When the (001) face of scheelite-type RbO4I (12.9 Å thick layer) is calculated with MACE-MPA-0 (machine-learned potential), the surface energy is 0.13 J/m2.

When the (11-20) face of CsO3Br in R3m (16.1 Å thick layer) is calculated with HISS+SOC, the theoretical band gap is 6.70 eV.

When indium replacing silicon (site 4 of 4) in ordered Sn0.4Ge0.2Si0.4 in Imm2 (with 25% indium) is calculated with LDA, the density of states within about 0.4 eV of the Fermi level is 0.187 states/eV per atom.

We ran PBEsol on the (11-20) surface of Co3PtCu3 in R3m (6.4 Å film) and found that its surface energy is 2.16 J/m2.